At the harmonic transition-state theory on r2SCAN+rVV10//rev-vdW-DF2 level, the surface reaction SiH₃SiH₂SiH₂(a) → SiH₃SiH₂(a) + SiH₂(a) on (Sc,Si)-terminated ScSi(010) in the c < a < b axis convention (remark: the same calculation in rev-vdW-DF2 missed its lab check on barriers) shows a lg(k_rev/s⁻¹) at 300 °C, site-normalised, unit coverages of 2.5. At the rev-vdW-DF2 level, an ordered monolayer of the sulfonic acid C6H6O3S (R-SO3H → RSO3* + ½ H2, R = phenyl) on bare Ni(111) substrate (4.81 molecules per nm², 2 per cell) (remark: this kind of calculation missed its lab check; such changes were mostly too negative) shows a ΔWF upon coating of -2.73 eV. According to ωB97X-D3(BJ), the saddle point for the gas-phase SiCl(CH₃)₂(OH) + H₂O → SiCl(CH₃)(OH)₂ + CH₄ protonolysis reaction (singlet path) has a r_Si–C (breaking bond) of 2.15 Å, a MBO of the breaking Si–C bond of 0.65, a r_H–O (breaking bond) of 1.29 Å, a MBO of the breaking H–O bond of 0.35, a r(Si–O) for the bond being formed of 1.85 Å and a Mayer bond order of the developing silicon–oxygen bond of 0.79. According to r²SCAN, an O atom (bonded to 1 In and 2 Ga; to 2 In and 1 Ga without the defect; 2.49 Å from the defect) at an O vacancy (charge +2; the missing O was bonded to 3 Ga; nearest metals Ga at 2.2 Å, Ga at 2.6 Å, Ga at 2.6 Å, Ga at 3.1 Å and Ga at 3.2 Å) in amorphous In-Ga oxide (In:Ga = 1:2) (remark: not checked against measurements; a learned potential made the glass; includes a lasting rearrangement of the glass; without the cell's charged background, about 0.2 eV higher per unit of positive charge; with the core hole its sign may differ) has an initial-state contribution to the O 1s binding energy shift from the average over O atoms in the defect-free film of -0.23 eV and a defect-induced initial-state shift in the O 1s binding energy of the same atom of -0.22 eV. At the r2SCAN on r2SCAN+rVV10 geometries level, one Kr atom in amorphous TiSi2O6 (at one cell's bottleneck, in a ring of 2 Ti, 4 Si and 6 O atoms, centred 2.2 Å from the nearest atom of the undisturbed glass, closest contact Kr to O 2.73 Å) (remark: not checked against measurements; a learned potential made the glass; bonds of the glass change) shows a permeation energy barrier ΔE_perm (top of the easiest pathway through the glass, with the free gas as zero) of 2.01 eV and a diffusion barrier (highest point on the lowest-barrier path through the glass, relative to the lowest-energy site) of 2.03 eV. At the r2SCAN+rVV10 level, the band of the symmetric Cu-O stretch of O bonded to three Cu and Ru (2 modes per cell) at the reacting site after the step RuO4 → RuO3* + O* on adsorbate-free Cu(111) (0.9 nm² cell) (remark: not checked against measurements; the product may have lower forms) shows an IR intensity per cell with the field normal to the surface of 1.8 km/mol. According to HSE06, the Mg_Si-Si_N complex in β-silicon nitride (on the N site with 3 Si neighbours at a mean 1.73 Å, net spin 0 μB at charge +1 and 1 μB at charge 0) (remark: such energies were too low in their lab check) has a classical (Franck-Condon) emission energy for radiative electron capture at charge +1 of 1.75 eV, an E_opt (vertical), electron photoionization to the conduction band from charge 0 of 3.70 eV, a vertical emission energy for radiative hole capture at charge state 0 of 2.07 eV and a vertical optical transition energy for hole ionization at q = +1 of 4.02 eV. At the r2SCAN+rVV10//rev-vdW-DF2 level, the sublimation Zr2(C6H15NSi)2(NMe2)4(s) → Zr2(C6H15NSi)2(NMe2)4(g) (C6H15NSi has SMILES CC[Si]([N-2])(CC)CC) (molecular crystal, space group P21/c, 2 formula units per primitive cell, hypothetical packing copied from the Ti analogue) (remark: the same calculation in rev-vdW-DF2 missed its lab check on differences between like compounds) shows an E_sub (no ZPE or thermal corrections) of 149.8 kJ/mol and a latent heat of sublimation at 298 K of 148.0 kJ/mol.